{"compound": "zinc metasilicate (001) surface", "space_group": "#62", "system": "9.6 Å thick film", "method": "HISS", "remark": "doubtful: it includes the strain energy of another functional's geometry", "surface energy γ [J/m²]": 1.36}
{"compound": "NaAgIn2Te4 (100) surface", "space_group": "#121", "system": "6.4 Å thick film", "method": "PET-OMat-S (machine-learned potential)", "surface energy γ [J/m²]": 0.41}
{"compound": "CaAs2 (010) surface", "space_group": "#11", "system": "9.4 Å thick film", "method": "SevenNet-0 (machine-learned potential)", "surface energy γ [J/m²]": 0.43}
{"compound": "SrLaSi4 (100) surface", "space_group": "#119", "system": "8.7 Å thick film", "method": "LDA", "remark": "doubtful: it includes the strain energy of another functional's geometry", "surface energy γ [J/m²]": 1.10}
{"compound": "ZrTa2Al4 (101) surface", "space_group": "#139", "system": "12.6 Å thick film", "method": "EAM (force field)", "surface energy γ [J/m²]": 1.16}
{"compound": "Fe4Pt5Ni (101) surface", "space_group": "#123", "system": "10.6 Å thick film", "method": "GGA-PBEsol", "surface energy γ [J/m²]": 2.41}
{"compound": "Ga4AlAs3Sb2 (11-20) surface", "space_group": "#160", "system": "6.2 Å thick film", "method": "r²SCAN", "surface energy γ [J/m²]": 0.64}
{"compound": "Ti5Se4", "space_group": "I4/m", "system": "(101) surface, 9.7 Å film", "method": "HSE", "remark": "doubtful: it includes the strain energy of another functional's geometry", "surface energy γ [J/m²]": 1.39}